1. Al at the coincidence interface of Rh(111) with N-terminated TiN(111), one solute atom per 1.00 nm², matched at 16:13 surface cells, rotated by 13.9°, TiN strained by -0.4% and -0.4%: r2SCAN meta-GGA (remark: not checked against measurements; an idealized interface, with no sites tried inside the TiN; the host has moments that may be an artifact) free-surface segregation energy, solute on the TiN fracture surface, referenced to a substitutional site in bulk rhodium (negative if bound) 0.00 eV
2. S at the Rh(111)/β-Si3N4(0001) coincidence interface, solute coverage 1 atom per 1.56 nm², 25:3 coincidence cell, 30° rotation, Si3N4 strained 2% and 2%: r2SCAN meta-GGA (remark: not checked against measurements; an idealized interface, with no sites tried inside the Si3N4; the host has moments that may be an artifact; includes a transfer of charge that parted faces wouldn't have) free-surface segregation energy, solute on the Si3N4 fracture surface, referenced to a substitutional site in bulk rhodium (negative if bound) -1.33 eV
3. Cu at the Σ9 (114)[1-10] symmetric tilt grain boundary in fcc Rh, one solute atom per 1.23 nm²: r2SCAN meta-GGA (remark: not checked against measurements; the host has moments that may be an artifact; the fracture surfaces are metastable) solute segregation energy at the fracture surface, lowest-energy site of both surfaces, relative to a substitutional site in bulk Rh (negative means attraction to the surface) -0.64 eV